compound; case; theory; remark; transition level above valence band of In0.5Ga0.5As (-1/-3) [eV]
V_As centre in the near-interface region of Al₂O₃ on cation-terminated In₀.₅Ga₀.₅As(001); interface 1 (cation-terminated upper (001) face of In₀.₅Ga₀.₅As under Al₂O₃), 4.9 Å into In₀.₅Ga₀.₅As; HSE; "one site in one model; one charge is only metastable; the defect moves or rebonds away from this site; this method missed its lab check"; 1.14